With ωB97M-V//r2SCAN+rVV10, we obtain for SF4/fluorinated α-Al2O3(0001) (15.3 bridging F nm⁻²) (non-dissociative adsorption, θ = 0.73 nm⁻²) (remark: not checked against measurements) an Ead (negative values indicate attraction to the surface) of -0.27 eV.
With r2SCAN+rVV10, we obtain for 1,2,4-triazole adsorbed on dried amorphous SiO2, with strained, exposed Si and 1.4 free OH per nm² (non-dissociative adsorption, θ = 0.69 nm⁻²) (remark: this method missed its lab check; one small patch, and a learned potential made the glass; the surface is metastable, as it has a lower form) an Ead (negative values indicate attraction to the surface) of -1.75 eV.
With RPBE//rev-vdW-DF2, we obtain for CH3CH(CH3)CH(CH3)CH3* on Ru(10-15) (remark: the same calculation in rev-vdW-DF2 missed its lab check) an adsorption energy, with more negative values meaning stronger binding of 0.34 eV and a reaction energy of formation from gaseous CH4 and gaseous H2 of 4.41 eV.
With HSE06-D3//r2SCAN+rVV10, we obtain for HfF4 on the hydroxylated (-111) facet of monoclinic-phase HfO2 bearing both terminal (2.3 nm⁻²) and bridging (2.3 nm⁻²) OH (non-dissociative adsorption, θ = 0.76 nm⁻²) (remark: not checked against measurements) an Ead (negative values indicate attraction to the surface) of -3.56 eV.
With vdW-DF2, we obtain for SiH3(NiPr2) adsorbed on TiN(111) whose next N layer is made up entirely of O, with one H per three O, attached to O (non-dissociative adsorption, θ = 1.08 nm⁻²) (remark: not checked against measurements; an idealized termination) an Ead (negative values indicate attraction to the surface) of -0.78 eV.
Calculations on HN(CH3)2 on Si-terminated tetragonal MoSi2(112) with rev-vdW-DF2 (remark: this method missed its lab check) yield an adsorption energy, with more negative values meaning stronger binding of -1.41 eV and a formation energy referenced to gas-phase CH4, NH3 and H2 of 0.48 eV.
Calculations on NEt3 adsorbed on amorphous Si3N4 with 4.3 NH2 and 4.3 NH per nm² (non-dissociative adsorption, θ = 0.86 nm⁻²) with ωB97M-V//r2SCAN+rVV10 (remark: not checked against measurements; one small patch, and a learned potential made the glass; the surface is metastable, as it has a lower form) yield an Ead (negative values indicate attraction to the surface) of -0.72 eV.
Calculations on Ir(MeCp)(chd) adsorbed on Ir(111) precovered with 1.2 (MeCp) per nm² (1.61 nm² cell, chd: 1,3-cyclohexadiene) with RPBE//rev-vdW-DF2 (remark: the same calculation in rev-vdW-DF2 missed its lab check on clean surfaces) yield an adsorption energy, with more negative values meaning stronger binding of 0.41 eV.